Calculated properties

At the r²SCAN level, Sr_La–Al_La in A-lanthana (charge -1, C1 but nearly Cs symmetry, local vibrational mode: the highest of 4, mainly a stretch of O-Al) shows a fractional contribution to the kinetic energy of the mode from one oxygen atom located 1.79 Å from the defect aluminum of 0.45, a KE(defect Al)/KE(mode) of 0.42, a fraction of the mode's kinetic energy on an O atom 1.80 Å from the defect's Al (larger fraction of 2 such atoms) of 0.04, a fractional contribution to the mode's kinetic energy from the smaller contributor of 2 oxygen atoms 1.80 Å from the defect's aluminum of 0.03 and a polar angle θ of the displacement relative to c (defect Al) of 82 degrees. According to HSE06, a P vacancy with added O near the interface of Al2O3 on In-terminated InP(001) (2.0 Å into the InP from interface 1, the upper cation-terminated (001) face of InP against Al2O3) (remark: one site in one model; this method missed its lab check) has a one third of the trace of the 115In hyperfine tensor A, atom with the most spin, charge state 0 of 3132.9 MHz.